Simulation summary

At the r²SCAN level, PdNiMg2 (P4/mmm) shows a states at the Fermi level of 0.34 per eV per atom.